Calculated properties

According to PET-MAD-S 1.6 (machine-learned potential), the point defect Hf_{Sc} in B2 ScAl (1 out of 16) has a substitution energy of 0.47 eV.

At the r2SCAN level, ZrScAg6 (P-6m2, hexagonal) shows a formation energy of -0.05 eV/atom.

According to optB88-vdW, the (100) surface of Sr2HfZrO6 (I4/m) (8.6 Å film) has an electron affinity of 2.12 eV.

According to LDA, the point defect H_{i}⁰ in PdPTe (Cm, monoclinic) (24-atom simulation cell) has a largest shift of a host atom of 0.532 Å.

At the HSE06 level, the (0 1 0) facet of ZrPtSi (Pnma, orthorhombic) (7.8 Å thick film) (remark: doubtful: the k-mesh, or the interpolation on it, may be too coarse) shows a work function of 4.48 eV.

At the PBE0@PBE level, the (11-20) facet of Mg3SSe2 (P3m1, trigonal) (6.2 Å thick film) shows a computed smallest direct gap of 4.421 eV.

According to PBEsol, the (1 0 0) facet of InGa2Sb3 (I-4m2, tetragonal) (8.9 Å thick film) has an ionization potential of 4.51 eV.

At the PBE level, the (100) surface of rammelsbergite (NiAs2) (Pnnm) (4.7 Å film) shows a computed band gap of 0.00 eV. Experiment gives bulk NiAs2 (β, rammelsbergite, marcasite type, Pnnm) a band gap of 0.05 eV (ceramic, approximate thermal gap from 400-500 K data, sintered sample, resistivity versus temperature).

According to RPBE, ordered MgSn0.5Si0.5O3 (R3, rhombohedral) (remark: doubtful) has a hole mass (harmonic mean over directions) of 2.151 m_e.

At the PBE level, the point defect Zn_{Al} (next to 3 As and 1 P) in ordered In0.5Al0.5P0.75As0.25 (R3m, rhombohedral) (1 out of 8) shows a lattice constant a of 4.077 Å, a lattice constant c of 40.22 Å, a mean distance from the doped site to its 4 nearest neighbours of 2.454 Å and a change in volume per atom of -0.174 %.

According to LDA, the point defect V_{Cd}⁰ (site 4 of 4) in PbCd2SeTe2 (Cm, monoclinic) (36-atom simulation cell) has a computed widest gap near the Fermi level of 0.891 eV and a computed gap between filled and empty levels of 0.000 eV.

According to PBEsol, Hf4Zr2Ni3Pt3Ge6 (Pmm2, orthorhombic) has a volume of 17.7 Å³/atom.